## tetragonal rutile SnO2, point defect Cd_Sn, charge +1, spin 3/2, about C1 symmetry, nucleus: Sn with 6 O at 1.99 to 2.12 Å, 2.12 Å from the atom with the most spin
PBEsol on HSE06 geometries results
remark: another electronic state than HSE06's
site spin magnetisation (Voronoi-cell integration): -0.005 electrons

## beta-Si3N4 in P63/m, B on Si's site next to Mg on Si's site, charge 0, spin 1/2, about C1 symmetry, nucleus: Si with 4 N at 1.70 to 1.85 Å, 1.85 Å from the atom with the most spin
HSE06 results
site spin magnetisation (Voronoi-cell integration): -0.003 electrons
PAW-sphere s spin population of the atom: -0.003 electrons
p-projected spin magnetization within the atom's PAW sphere: -0.007 electrons
N_d↑ − N_d↓ in the atom's PAW sphere: 0.002 electrons

## wurtzite ZnO in P63mc, Ir on Zn's site, charge +1, spin 1, about Cs symmetry, nucleus: Ir with 5 O at 2.01 to 2.14 Å, part of the defect and with the most spin
DD-PBE0 on HSE06 geometries results
site spin magnetisation (Voronoi-cell integration): 1.412 electrons

## Ge, point defect Cu_Ge, at the measured lattice, charge -1, spin 1, about C3v symmetry, nucleus: Ge with 4 Ge at 2.45 to 2.46 Å, 8.0 Å from the atom with the most spin, mean of 6 alike
DD-PBE0 on HSE06 geometries results
remark: the ground state is unsure; probably depends on the cell's size; sensitive to the k-mesh
site spin magnetisation (Voronoi-cell integration): 0.016 electrons

## monoclinic HfO2, F_O-Sr_Hf associate, charge 0, spin 1/2, on the O site with 3 Hf at a mean 2.08 Å, about C1 symmetry, nucleus: Hf with 7 O at 2.04 to 2.23 Å, 3.08 Å from the atom with the most spin
r2SCAN on HSE06 geometries results
remark: this charge is never the stable one
site spin magnetisation (Voronoi-cell integration): -0.004 electrons

## diamond cubic Si in Fd-3m, Pt on Si's site next to interstitial Li, charge -1, spin 1, about Cs symmetry, nucleus: Si with 1 Pt at 2.33 Å, 3 Si at 2.34 to 2.35 Å and 1 Li at 2.63 Å, 2.33 Å from the atom with the most spin
DD-PBE0 on HSE06 geometries results
remark: the ground state is unsure; sensitive to the k-mesh
site spin magnetisation (Voronoi-cell integration): 0.117 electrons

## sapphire (Al2O3), point defect Ta_Al, charge 0, spin 1, about C3 symmetry, nucleus: Al with 6 O at 1.84 to 1.98 Å, 3.57 Å from the atom with the most spin, mean of 3 alike
PBEsol on HSE06 geometries results
site spin magnetisation (Voronoi-cell integration): 0.005 electrons

## zinc-blende SiGe, B_Si-F_i associate, an ordered alloy, charge -1, spin 1/2, about C3v symmetry, nucleus: Si with 4 Ge at 2.36 to 2.40 Å, 2.36 Å from the atom with the most spin, mean of 3 alike
r2SCAN on HSE06 geometries results
remark: this charge is never the stable one; probably depends on the cell's size
site spin magnetisation (Voronoi-cell integration): 0.042 electrons

## 4H-SiC, P_C-O_i associate, 4H polytype, charge 0, spin 1/2, on the quasi-cubic site of C, about C1 symmetry, nucleus: Si with 4 C at 1.91 to 1.93 Å, 3.18 Å from the atom with the most spin
PBEsol on HSE06 geometries results
remark: this charge is never the stable one; probably depends on the cell's size; sensitive to the k-mesh
site spin magnetisation (Voronoi-cell integration): 0.009 electrons

## cubic C in Fd-3m, no. 227, Mg_C-O_C associate, charge +1, spin 3/2, about Cs symmetry, nucleus: C with 3 C at 1.47 to 1.51 Å and 1 Mg at 1.87 Å, 3.27 Å from the atom with the most spin, mean of 2 alike
r2SCAN on HSE06 geometries results
remark: the ground state is unsure
site spin magnetisation (Voronoi-cell integration): 0.434 electrons

## hexagonal La2O3, Zr_La-H_i associate, charge +1, spin 1/2, about C1 symmetry, nucleus: La with 7 O at 2.33 to 2.94 Å and 1 H at 2.71 Å, 2.71 Å from the atom with the most spin
HSE06 results
remark: this charge is never the stable one
site spin magnetisation (Voronoi-cell integration): 0.031 electrons
PAW-sphere s spin population of the atom: 0.001 electrons
p-projected spin magnetization within the atom's PAW sphere: 0.003 electrons
N_d↑ − N_d↓ in the atom's PAW sphere: 0.014 electrons
f-projected spin magnetization within the atom's PAW sphere: 0.005 electrons

## zinc-blende GaAs in F-43m, As on Ga's site next to Ga on As's site, charge +1, spin 1/2, about Cs symmetry, nucleus: As with 4 Ga at 2.45 to 2.46 Å, 3.97 Å from the atom with the most spin, mean of 2 alike
HSE06 results
remark: probably depends on the cell's size; sensitive to the k-mesh
site spin magnetisation (Voronoi-cell integration): 0.020 electrons
p-projected spin magnetization within the atom's PAW sphere: 0.011 electrons
N_d↑ − N_d↓ in the atom's PAW sphere: 0.001 electrons

## baddeleyite (ZrO2), Ge_Zr-Nb_Zr associate, charge -2, spin 1/2, about C1 symmetry, nucleus: Zr with 7 O at 2.05 to 2.28 Å, 3.42 Å from the atom with the most spin
HSE06 results
site spin magnetisation (Voronoi-cell integration): 0.008 electrons
PAW-sphere s spin population of the atom: 0.003 electrons
N_d↑ − N_d↓ in the atom's PAW sphere: 0.006 electrons

## zinc-blende InP in F-43m, Si on In's site next to a vacancy of In, charge -1, spin 1/2, about C1 symmetry, nucleus: P with 4 In at 2.56 to 2.57 Å, 4.09 Å from the atom with the most spin
r2SCAN on HSE06 geometries results
site spin magnetisation (Voronoi-cell integration): 0.044 electrons

## zinc-blende GaP in F-43m, Cd on Ga's site next to O on P's site, charge -1, spin 1/2, about C3v symmetry, nucleus: Ga with 4 P at 2.36 to 2.37 Å, 3.99 Å from the atom with the most spin, mean of 3 alike
HSE06 results
remark: this charge is never the stable one; probably depends on the cell's size
site spin magnetisation (Voronoi-cell integration): 0.007 electrons
PAW-sphere s spin population of the atom: 0.002 electrons
p-projected spin magnetization within the atom's PAW sphere: 0.002 electrons
N_d↑ − N_d↓ in the atom's PAW sphere: 0.002 electrons

## HfZrO4 in Pc, no. 7, Ga_Hf-W_Hf associate, polar orthorhombic phase, Hf and Zr in alternate (001) planes, charge -2, spin 3/2, about C1 symmetry, nucleus: Hf with 7 O at 2.04 to 2.26 Å, 3.43 Å from the atom with the most spin
HSE06 results
site spin magnetisation (Voronoi-cell integration): 0.007 electrons
N_d↑ − N_d↓ in the atom's PAW sphere: 0.005 electrons